Calculated properties

## SrLaCu2As2 (space group P-3m1), neutral interstitial Xe, 24-atom simulation cell
optPBE-vdW results
mean density of states in a window of roughly ±0.4 eV centred on E_F: 0.384 states/eV per atom

## Ta5Ti6NbAl12 (space group I4/mmm)
BEEF-vdW results
mean density of states in a window of roughly ±0.4 eV centred on E_F: 0.684 states/eV per atom

## Pt2GeSn (space group Pmmn)
DFT-PBEsol results
mean density of states in a window of roughly ±0.4 eV centred on E_F: 0.390 states/eV per atom

## Sr2PdCuAs2 (space group P-6m2), Ba atom occupying a Sr lattice site, 1 out of 8
HISS results
remark: doubtful
mean density of states in a window of roughly ±0.4 eV centred on E_F: 0.193 states/eV per atom

## HfZrPd12In2 (space group I4/mmm)
HSE12 results
mean density of states in a window of roughly ±0.4 eV centred on E_F: 0.160 states/eV per atom
ΔE_mix vs. P4/mmm HfPd6In and P4/mmm ZrPd6In: -0.105 meV/atom

## NbRh3 (space group Pm-3m)
LDA+SOC results
mean density of states in a window of roughly ±0.4 eV centred on E_F: 0.636 states/eV per atom

## CaSn2 (space group R-3m), In atom occupying a Sn lattice site (6-fold site), 6.25% In doping
r²SCAN+SOC results
mean density of states in a window of roughly ±0.4 eV centred on E_F: 0.124 states/eV per atom

## Sc3PdAl3Si2 (space group P31m), Sn substituting for Si, 1 in 6
DFT-PBEsol results
remark: doubtful: the average over energy may be far from the value at the Fermi level itself, and can even change the other way
mean density of states in a window of roughly ±0.4 eV centred on E_F: 0.441 states/eV per atom

## SrCa8Pd6 (space group R-3)
SCAN results
mean density of states in a window of roughly ±0.4 eV centred on E_F: 0.427 states/eV per atom

## Na2MnSnO4 (space group P2/m)
N12 results
mean density of states in a window of roughly ±0.4 eV centred on E_F: 0.153 states/eV per atom
degree of spin polarisation around E_F: 81.59 %
largest atomic spin magnetic moment: 4.357 μB

## Zr2Ta2MoC5 (space group C2/m), neutral C vacancy (next to 3 Mo and 3 Zr), 30-atom cell
r²SCAN+SOC results
mean density of states in a window of roughly ±0.4 eV centred on E_F: 0.324 states/eV per atom

## Hf5ZrC2N4 (space group P-3m1)
DFT-r2SCAN results
mean density of states in a window of roughly ±0.4 eV centred on E_F: 0.242 states/eV per atom